Calculated properties

| Formula | Symmetry | Case | Method | Remark | log₁₀(N_vac/N_host) for a trapped B fraction of 0.5 at T = 100 °C | log₁₀(N_vac/N_host) for a trapped B fraction of 0.5 at T = 400 °C | log₁₀(N_vac/N_host) for a trapped B fraction of 0.5 at T = 800 °C |
|---|---|---|---|---|---|---|---|
| TiAl | P4/mmm | B trapped at a vacancy of Ti | RPBE on rescaled r2SCAN geometries | not checked against measurements; run without spin, though r2SCAN would give the crystal moments; it has a very soft mode at the vacancy, so its vibrations are rough | -4.0 | -3.0 | -2.6 |
| TaC | Fm-3m | B trapped at a vacancy of C | RPBE on rescaled r2SCAN geometries | not checked against measurements | -55.9 | -30.7 | -19.1 |
| tungsten disilicide (WSi₂) | I4/mmm | B bound to the W vacancy | r2SCAN+rVV10 on rescaled r2SCAN geometries | not checked against measurements | -11.9 | -7.1 | -4.8 |